Crystal  Symmetry  System  Functional  Remark  Result
KNaGeO3  Pna21  -  r²SCAN  -  lattice thermal conductivity in its best direction at 300 K by the Boltzmann equation in r2SCAN 1.66 W/(m K)
C1 F1 La2  R-3m  -  r²SCAN  -  net moment 0.00 μB per atom
Ca1 Ni1 O8 Pd3  R-3m  -  Meep, on r2SCAN with the gap of HSE06  -  contrast of the mask's dense lines 97.8 %; mask's difference in best focus between two pitches 5.6 nm
Pr12Ni6Ge  Im-3  -  r²SCAN  -  phonon-limited resistivity at 300 K along the best direction in r2SCAN 248.76 μΩ cm; ratio of the highest to the lowest resistivity by direction in r2SCAN 1.00; phonon-limited resistivity at 77 K by Ziman's formula in r2SCAN 56.13 μΩ cm; rise of the phonon-limited resistivity with temperature at 300 K in r2SCAN 0.340 % per K; Drude lifetime of the electrons at 300 K in r2SCAN 4.2 fs; plasma energy in r2SCAN 2.17 eV
Cu1 La2 Sb4  P-4m2  -  r2SCAN+rVV10  -  energy of formation -0.93 eV per atom
Zr4BN2  C2/m  -  r²SCAN  -  energy of formation -1.34 eV per atom
Pd6Ag3Sn  P2/m  temperature: 300  r²SCAN  without scattering by electrons; metallic, and in good metals electrons carry most of the heat; the lattice part leaves out scattering by electrons, so may be too high  lattice thermal conductivity in its best direction at 300 K by the Boltzmann equation in r2SCAN 3.86 W/(m K); mean lattice thermal conductivity with one isotope of each element at 300 K by the Boltzmann equation in r2SCAN 3.60 W/(m K); lattice thermal conductivity along a at 300 K by the Boltzmann equation in r2SCAN 3.37 W/(m K); lattice thermal conductivity along b at 300 K by the Boltzmann equation in r2SCAN 3.86 W/(m K); lattice thermal conductivity along c at 300 K by the Boltzmann equation in r2SCAN 3.49 W/(m K)
Bi2 O5 Sr2  P21/m  -  Boltzmann equation in the hybrid HSE06  -  share of the lattice thermal conductivity that is tunnelling between modes at 300 K by the Boltzmann equation in HSE06 9.82 %; ratio of the best direction's lattice thermal conductivity to the worst's at 300 K by the Boltzmann equation in HSE06 2.18; lattice thermal conductivity in its worst direction at 300 K by the Boltzmann equation in HSE06 1.37 W/(m K); mean width of the phonons, as a share of their frequency, at 300 K by the Boltzmann equation in HSE06 3.25 %; mean lattice thermal conductivity at 300 K by the Boltzmann equation in HSE06 2.46 W/(m K); mean lattice thermal conductivity in HSE06 at 300 K in grains of 20 nm 1.21 W/(m K)
Ca3 N3 V1  Cmcm  -  HSE  -  computed least direct gap 1.88 eV
Co1 Ru3 Sc4  I4/mmm  -  r²SCAN  -  largest atomic moment 1.32 μB; magnetisation 0.00 T; size of the spin polarisation at Fermi level 0.00 %; lead of parallel spins over the best other order -81 meV per magnetic atom
ordered Ba0.75Ca0.25  P63/mmc  -  r²SCAN  the magnetic order is undecided  net moment 0.04 μB per atom
Rb3 Se2 Te1  P-62m  (11-22) surface plane  r2SCAN+rVV10  -  surface energy 0.30 J/m²